At the LDA level, SnGeSe4 (P-3m1) (remark: doubtful: it relaxed to a cell whose proportions differ from the given one's by over 8%; without LO-TO splitting) shows a highest Γ-point phonon frequency of 257 cm^-1.

At the PET-MAD-S 1.6 (machine-learned potential) level, an atomically thin sheet of BiSbSeTe2 (remark: without LO-TO splitting) shows a highest Γ-point phonon frequency of 192 cm^-1.

At the r2SCAN level, ZrSiC2 (R3m) (+1.5% uniaxial strain along [0001]) (remark: without LO-TO splitting) shows a highest Γ-point phonon frequency of 756 cm^-1.

At the revTPSS level, an atomically thin sheet of molybdenum disulphide (+4.5% biaxial strain in its plane) (remark: without LO-TO splitting) shows a highest Γ-point phonon frequency of 448 cm^-1.

At the SevenNet-l3i5 (machine-learned potential) level, YbMg2SbBi (P3m1) (remark: without LO-TO splitting) shows a highest Γ-point phonon frequency of 211 cm^-1.

At the revPBE+D3(BJ) level, AuIn (P4/mmm) (+3% uniaxial strain along [001]) (remark: without LO-TO splitting) shows a highest Γ-point phonon frequency of 107 cm^-1.

According to PET-OMat-S+D3(BJ) (machine-learned potential), YScGa2N4 (I-4) (remark: without LO-TO splitting) has a highest Γ-point phonon frequency of 600 cm^-1.

According to PBE, SrAg2ZrTe4 (Cmm2) (remark: without LO-TO splitting) has a highest Γ-point phonon frequency of 219 cm^-1.